First-principles data

loss of one H atom from adsorbed CH3C(CH2)(CH3)NH2 to the Pt(111) surface, leaving CH3C(CH2)2NH2* and H* by harmonic transition-state theory on rev-vdW-DF2 (remark: this method missed its lab check on barriers) => log10 of the rate constant of the forward reaction in s⁻¹ at 200 °C 6.4, log10 of the rate constant of the forward reaction in s⁻¹ at 300 °C 7.4, log10 of the rate constant of the forward reaction in s⁻¹ at 400 °C 8.2, log10 of the reverse reaction rate per site in s⁻¹ at unit coverages and 300 °C 4.3
reaction Rh(MeCp)(chd)* → Rh(chd)* + (MeCp)* on Rh(211) precovered with 7.9 NH per nm², 1.78 nm² cell, chd: 1,3-cyclohexadiene by harmonic transition-state theory on r²SCAN+rVV10//rev-vdW-DF2 (remark: the same calculation in rev-vdW-DF2 missed its lab check on clean surfaces' barriers; getting through the layer probably has a higher barrier; the slab's lower magnetic state isn't used; may be too fast, as any rise to the separated fragments isn't counted) => log10 of the rate constant of the forward reaction in s⁻¹ at 200 °C 6.3, log10 of the rate constant of the forward reaction in s⁻¹ at 300 °C 7.1, log10 of the rate constant of the forward reaction in s⁻¹ at 400 °C 7.7, log10(reaction probability per collision from the gas) at 300 °C, site blocking by the layer ignored -0.3
dissociation of adsorbed CoH(PF3)4 into adsorbed CoH(PF3)3 and PF3 on the Co/Si-terminated CoSi(100) surface bearing 6.4 Cl atoms per nm², in-plane cell area 1.56 nm² by harmonic transition-state theory on rev-vdW-DF2 (remark: this method missed its lab check on clean surfaces' barriers; may be too fast, as any rise to the separated fragments isn't counted) => log10 of the rate constant of the forward reaction in s⁻¹ at 200 °C -1.3, log10 of the rate constant of the forward reaction in s⁻¹ at 300 °C 1.1, log10 of the rate constant of the forward reaction in s⁻¹ at 400 °C 2.9, log10(reaction probability per collision from the gas) at 300 °C, site blocking by the layer ignored -12.7
Cl–H bond scission in adsorbed HCl on Mo(321) with a Cl precoverage of 7.2 × 10^14 cm⁻², in-plane cell area 1.11 nm² by harmonic transition-state theory on optB88-vdW//rev-vdW-DF2 (remark: the same calculation in rev-vdW-DF2 missed its lab check on clean surfaces' barriers; the saddle has no imaginary mode on a rigid slab; the saddle is mainly another motion than the bond's breaking) => log10 of the rate constant of the forward reaction in s⁻¹ at 200 °C 12.0, log10 of the rate constant of the forward reaction in s⁻¹ at 300 °C 12.0, log10 of the rate constant of the forward reaction in s⁻¹ at 400 °C 11.9, log10 of the reverse reaction rate per site in s⁻¹ at unit coverages and 300 °C -3.0
step in which adsorbed CH3NCH and adsorbed O react to give adsorbed CH3NC and adsorbed OH on Ni(111) by harmonic transition-state theory on rev-vdW-DF2 (remark: this method missed its lab check on barriers) => log10 of the forward rate constant in site⁻¹ s⁻¹ at 200 °C and unit coverages 1.0, log10 of the forward rate constant in site⁻¹ s⁻¹ at 300 °C and unit coverages 3.4, log10 of the forward rate constant in site⁻¹ s⁻¹ at 400 °C and unit coverages 5.0, log10 of the reverse reaction rate per site in s⁻¹ at unit coverages and 300 °C 1.4
reaction Ni(iPr-dad)2* → Ni(iPr-dad)* + iPr-dad* on Al/Ni-terminated NiAl(110) precovered with 12.2 Al per nm², 1.64 nm² cell, iPr-dad: 1,4-diisopropyl-1,4-diazabutadiene by harmonic transition-state theory on optB88-vdW//rev-vdW-DF2 (remark: the same calculation in rev-vdW-DF2 missed its lab check on clean surfaces' barriers; the barrier may be too high, as the path starts above the reactants' lowest state; no saddle was found on the path; may be too fast, as any rise to the separated fragments isn't counted) => log10 of the rate constant of the forward reaction in s⁻¹ at 200 °C -2.8, log10 of the rate constant of the forward reaction in s⁻¹ at 300 °C 0.1, log10 of the rate constant of the forward reaction in s⁻¹ at 400 °C 2.2, reactive sticking coefficient at 300 °C (log10) -6.6
surface reaction SiIN(CH3)2* → N(CH3)2* + SiI* on tetragonal MoSi2(110) (Mo/Si termination) by harmonic transition-state theory on rev-vdW-DF2 (remark: this method missed its lab check on barriers; an adsorbate has partly split) => log10 of the rate constant of the forward reaction in s⁻¹ at 200 °C 3.1, log10 of the rate constant of the forward reaction in s⁻¹ at 300 °C 5.0, log10 of the rate constant of the forward reaction in s⁻¹ at 400 °C 6.3
AlH(CH3)2* → Al(CH3)2* + H* on Cl-precovered, Al-terminated RuAl(100) (5.6 Cl/nm²), in-plane cell area 1.07 nm² by harmonic transition-state theory on r²SCAN+rVV10//rev-vdW-DF2 (remark: the same calculation in rev-vdW-DF2 missed its lab check on clean surfaces' barriers; the barrier may be too high, as the path starts above the reactants' lowest state; the search may have missed a lower arrangement of the layer) => log10 of the rate constant of the forward reaction in s⁻¹ at 200 °C 2.5, log10 of the rate constant of the forward reaction in s⁻¹ at 300 °C 4.4, log10 of the rate constant of the forward reaction in s⁻¹ at 400 °C 5.8, log10 of the reverse reaction rate per site in s⁻¹ at unit coverages and 300 °C 2.2, log10(reaction probability per collision from the gas) at 300 °C, site blocking by the layer ignored 0.0
H2O* → OH* + H* on Ir(111) with 2.5 nm⁻² of preadsorbed N,N'-dimethylacetamidinate, 1.61 nm² cell, Me-amd: N,N'-dimethylacetamidinate by harmonic transition-state theory on rev-vdW-DF2 (remark: this method missed its lab check on clean surfaces' barriers) => log10 of the rate constant of the forward reaction in s⁻¹ at 200 °C 4.0, log10 of the rate constant of the forward reaction in s⁻¹ at 300 °C 5.3, log10 of the rate constant of the forward reaction in s⁻¹ at 400 °C 6.1, log10 of the reverse reaction rate per site in s⁻¹ at unit coverages and 300 °C 8.1, log10(reaction probability per collision from the gas) at 300 °C, site blocking by the layer ignored -4.3
reaction Al(acac)Cl2* → AlCl2* + acac* on Al/Cu-terminated θ-CuAl2(101), acac: acetylacetonate by harmonic transition-state theory on RPBE//rev-vdW-DF2 (remark: DFT didn't follow the whole path; the reactant is unbound in this method, so this means little) => log10 of the rate constant of the forward reaction in s⁻¹ at 200 °C 13.0, log10 of the rate constant of the forward reaction in s⁻¹ at 300 °C 13.1, log10 of the rate constant of the forward reaction in s⁻¹ at 400 °C 13.1
reaction NO* → N* + O* on Al/Cu-terminated η2-CuAl(001) (axes b < c < a) by harmonic transition-state theory on optB88-vdW//rev-vdW-DF2 (remark: the same calculation in rev-vdW-DF2 missed its lab check on barriers) => log10 of the rate constant of the forward reaction in s⁻¹ at 200 °C 11.9, log10 of the rate constant of the forward reaction in s⁻¹ at 300 °C 12.1, log10 of the rate constant of the forward reaction in s⁻¹ at 400 °C 12.2, log10 of the reverse reaction rate per site in s⁻¹ at unit coverages and 300 °C -10.8
the reaction Ti(N(CH3)2)4* → Ti(N(CH3)2)3* + N(CH3)2* on Si/Ti-terminated C54-TiSi2(131) (axes a < b < c) by harmonic transition-state theory on r²SCAN+rVV10//rev-vdW-DF2 (remark: the same calculation in rev-vdW-DF2 missed its lab check on barriers; no saddle, as the path falls straight to the products) => log10 of the rate constant of the forward reaction in s⁻¹ at 200 °C 11.9, log10 of the rate constant of the forward reaction in s⁻¹ at 300 °C 12.3, log10 of the rate constant of the forward reaction in s⁻¹ at 400 °C 12.6, log10 of the reverse reaction rate per site in s⁻¹ at unit coverages and 300 °C -4.9, reactive sticking coefficient at 300 °C (log10) 0.0
reaction Co(Cp)* → Co(cyclo[CCHCHCHCH])* + H* on Co/Si-terminated CoSi2(110) by harmonic transition-state theory on rev-vdW-DF2 (remark: this method missed its lab check on barriers) => log10 of the rate constant of the forward reaction in s⁻¹ at 200 °C 4.3, log10 of the rate constant of the forward reaction in s⁻¹ at 300 °C 6.0, log10 of the rate constant of the forward reaction in s⁻¹ at 400 °C 7.2, log10 of the reverse reaction rate per site in s⁻¹ at unit coverages and 300 °C 6.6
reaction RuO(PhEt)* → Ru(PhEt)* + O* on Ru(10-11), PhEt: ethylbenzene by harmonic transition-state theory on optB88-vdW//rev-vdW-DF2 (remark: the same calculation in rev-vdW-DF2 missed its lab check on barriers; an adsorbate's ring lies on the surface, and has nearly left its metal) => log10 of the rate constant of the forward reaction in s⁻¹ at 200 °C 10.7, log10 of the rate constant of the forward reaction in s⁻¹ at 300 °C 11.2, log10 of the rate constant of the forward reaction in s⁻¹ at 400 °C 11.5
fragmentation of BH2N(C(CH3)(NCH(CH3)2))(CH(CH3)2) adsorbed on Co(0001) into the surface species BH2 and N,N'-diisopropylacetamidinate, iPr-amd: N,N'-diisopropylacetamidinate by harmonic transition-state theory on optB88-vdW//rev-vdW-DF2 (remark: the same calculation in rev-vdW-DF2 missed its lab check on barriers; a lower, chelated state may have been missed) => log10 of the rate constant of the forward reaction in s⁻¹ at 200 °C 3.6, log10 of the rate constant of the forward reaction in s⁻¹ at 300 °C 5.4, log10 of the rate constant of the forward reaction in s⁻¹ at 400 °C 6.6
reaction MoH(Cp)* → MoH* + (Cp)* on Si-terminated Mo5Si3(110) by harmonic transition-state theory on r²SCAN+rVV10//rev-vdW-DF2 (remark: the same calculation in rev-vdW-DF2 missed its lab check on barriers; the saddle has no imaginary mode on a rigid slab) => log10 of the rate constant of the forward reaction in s⁻¹ at 200 °C -17.2, log10 of the rate constant of the forward reaction in s⁻¹ at 300 °C -11.9, log10 of the rate constant of the forward reaction in s⁻¹ at 400 °C -8.2, log10 of the reverse reaction rate per site in s⁻¹ at unit coverages and 300 °C 10.4